First-principles data

| Formula | Space group | Case | Theory | Remark | Result |
|---|---|---|---|---|---|
| Sc2ZrN3 | I4/mmm | - | r2SCAN | - | cell volume per atom 12 Å3/atom |
| Li3Mg2Hg | Amm2, no. 38 | - | r²SCAN+rVV10 | - | magnetization M 0.0 μ_B/atom |
| Ba2NbN3 | C2/c, no. 15 | - | r²SCAN+rVV10 | - | compression modulus 71 GPa |
| inverse spinel Zn2SnO4 | Imma | - | HSE06 | - | minimum swap energy ΔE_swap over pairs of unlike atoms 0.49 eV |
| Ba24RuMo7O48 | P-1, no. 2 | - | r2SCAN | - | calculated E_g 0.4 eV |
| Bi3Nb12WO36(10-1) slab | P1, no. 1 | - | r2SCAN | may be polar | surface energy γ 0.8 J/m^2 |
| Zn2MnGeO6 | R3 | (0001) surface | r²SCAN+U | - | surface energy γ 0.6 J/m^2 |
| wurtzite-kesterite Cu2ZnGeS4 | - | - | r2SCAN | - | cell volume per atom 19 Å3/atom |
| Bi16O16(SO3)7(SeO3) | P1, no. 1 | (1-10) facet | r2SCAN | - | surface energy γ 0.4 J/m^2 |
| PrGa2Al2 | I4/mmm, no. 139 | - | r2SCAN | - | G-modulus 33 GPa; Young modulus 87 GPa |
| Y15IrSi16 | Cmm2, no. 35 | dilute solid solution of iridium | r2SCAN | with the Ir on Si | dopant heat of solution ΔH_sol -1.32 eV; enthalpy of solution of the dopant at saturation 0.42 eV; ΔV per solute atom 4.5 Å^3; binding energy E_bind between a dopant atom and a vacancy -0.22 eV |
| IrSb2 | P21/c, no. 14 | - | a search for surface states (r²SCAN) | may differ on a face or cut of like energy | calculated energy range of the band gap covered by surface states 0.56 eV |
| Hf2ZrN4 | I-42d, no. 122 | - | r2SCAN | - | magnetization M 0.0 μ_B/atom |
| Cd4SiS6 | Cc | - | HSE06 | - | magnetization M 0.0 μ_B/atom |
| Ba4Zn3Al | Pmm2, no. 25 | - | r2SCAN | - | compression modulus 23 GPa |
| Sr3IrZn3 | Imm2, no. 44 | - | r2SCAN | - | calculated E_g 0.0 eV |